{"compound": "ZrMoNi₂Ge₄", "space_group": "P4mm, #99", "method": "BEEF-vdW", "net magnetic moment [μB per atom]": 0.05}
{"compound": "MnNiGa₄", "space_group": "P4/mmm, #123", "system": "in the unit cell of MnNiSi₄", "method": "SCAN", "net magnetic moment [μB per atom]": 0.36}
{"compound": "Ti₂V₂SSe₇", "space_group": "P3m1, #156", "system": "in the unit cell of Ti₂Mo₂SSe₇", "method": "HSE06+D3(BJ)", "net magnetic moment [μB per atom]": 0.17}
{"compound": "CuCoP₂O₇", "space_group": "C2, #5", "method": "TASK", "net magnetic moment [μB per atom]": 0.36}
{"compound": "SrEuAu4Sn4", "space_group": "P4mm", "method": "LDA+U+SOC", "net magnetic moment [μB per atom]": 0.70}
{"compound": "CrRu", "space_group": "Pm3̄m, #221", "method": "r2SCAN+SOC", "net magnetic moment [μB per atom]": 1.08}
{"compound": "Ni₈Al", "space_group": "I4/mmm, #139", "method": "HISS", "net magnetic moment [μB per atom]": 0.63}
{"compound": "ScAgCu2F8", "space_group": "I-4", "method": "r²SCAN", "net magnetic moment [μB per atom]": 0.17}
{"compound": "manganese hexafluorotitanate", "space_group": "R3̄, #148", "method": "BLYP", "net magnetic moment [μB per atom]": 0.62}
{"compound": "Cs₂RbCrF₆", "space_group": "Fm3̄m, #225", "method": "PBEsol", "net magnetic moment [μB per atom]": 0.30}
{"compound": "FePtNi₄", "space_group": "Cmmm, #65", "system": "(100) biaxial strain, ε = +3%", "method": "r²SCAN", "net magnetic moment [μB per atom]": 1.10}
{"compound": "CrNi₆Sb", "space_group": "P4/mmm, #123", "system": "uniaxial [110] strain of -0.8%", "method": "r²SCAN", "net magnetic moment [μB per atom]": 0.35}
{"compound": "FePdAs", "space_group": "P4/nmm, #129", "system": "in the unit cell of FePdP", "method": "rVV10", "net magnetic moment [μB per atom]": 0.31}
{"compound": "BaMoCl₆", "space_group": "R3̄, #148", "method": "EV93", "net magnetic moment [μB per atom]": 0.25}
{"compound": "NiV₂S₄", "space_group": "C2/m, #12", "system": "in the unit cell of NiAl₂S₄", "method": "PBEsol", "net magnetic moment [μB per atom]": 0.00}
{"compound": "CaCuO2", "space_group": "Pmmn", "method": "MS0", "remark": "doubtful: the run may have ended in a false, metastable or unconverged electronic or spin state", "net magnetic moment [μB per atom]": 0.00}
{"compound": "Ba₂FePbS₆", "space_group": "P4/mmm, #123", "method": "BLYP", "net magnetic moment [μB per atom]": 0.34}
{"compound": "LuCo₂As₂", "space_group": "I4/mmm, #139", "method": "PBEsol", "net magnetic moment [μB per atom]": 0.27}
{"compound": "L12 Fe₃Ge", "system": "all spins aligned parallel", "measured": "Fe3Ge (cubic L1_2 (ε1), Pm-3m): saturation moment per atom 1.65 μB (0 K)", "method": "AM05", "net magnetic moment [μB per atom]": 1.55}
{"compound": "RbCrI3", "space_group": "C2/m", "system": "spins alternating (001) planes", "method": "WC", "net magnetic moment [μB per atom]": 0.00}
{"compound": "SrMnTeO₆", "space_group": "P312, #149", "method": "PBEsol+SOC", "net magnetic moment [μB per atom]": 0.33}
{"compound": "Co₈Ge", "space_group": "I4/mmm, #139", "method": "AM05", "net magnetic moment [μB per atom]": 1.27}
{"compound": "HfTaV2O6", "space_group": "R3", "system": "at 5 GPa", "method": "PBEsol", "net magnetic moment [μB per atom]": 0.10}
{"compound": "Ag₄Ni₅", "space_group": "I4/mmm, #139", "method": "r²SCAN", "net magnetic moment [μB per atom]": 0.35}
{"compound": "C₂H₈MnN₂O₄Te₂", "space_group": "P2₁/c, #14", "system": "at 8 GPa", "method": "TASK", "net magnetic moment [μB per atom]": 0.26}
{"compound": "FeCo", "space_group": "Pnma, #62", "measured": "FeCo (Pm-3m): saturation moment per atom 2.5 μB (0 K)", "method": "LDA", "net magnetic moment [μB per atom]": 2.09}
{"compound": "La₂MnRu₃As₄", "space_group": "P4̄m2, #115", "system": "in the unit cell of La₂MnCo₃As₄", "method": "r²SCAN", "net magnetic moment [μB per atom]": 0.32}
{"compound": "Co₃Pt₅", "space_group": "Cmmm, #65", "system": "ferromagnetic configuration", "method": "r²SCAN", "remark": "doubtful: the run may have ended in a false, metastable or unconverged electronic or spin state", "net magnetic moment [μB per atom]": 1.04}
{"compound": "Na₂OsCl₆", "space_group": "R3̄, #148", "system": "(0001) biaxial strain, ε = -1.5%", "method": "HSE12s", "net magnetic moment [μB per atom]": 0.22}
{"compound": "KFeSe₂", "space_group": "C2/c, #15", "method": "HSE06", "net magnetic moment [μB per atom]": 0.00}
{"compound": "V₂Pt₆B", "space_group": "Fm3̄m, #225", "method": "WC", "net magnetic moment [μB per atom]": 0.55}
{"compound": "γ′-Ni3Al", "space_group": "Pm-3m", "system": "+1.6% uniaxial strain along [111], other dimensions held", "measured": "unstrained Ni3Al (L12, Pm-3m): saturation moment per atom 0.0575 μB", "method": "HSE06", "net magnetic moment [μB per atom]": 0.30}